DFT results

crystal & symmetry & theory & a [Å] & crystal density [g/cm3] & average nearest-neighbor distance [Å] \\
\hline
TiNbCo4 & F-43m & DFT (LDA) & 6.532 & 8.973 & 2.434 \\